DFT results

Calculations on Al5P2Sb3 (space group R3m) with r2SCAN yield a unit-cell parameter a of 4.168 Å and a cell parameter along the c axis of 51.23 Å.